## GaAlAsSb (Pmm2, orthorhombic)
DFT (PBEsol) results
volume: 26 Å³/atom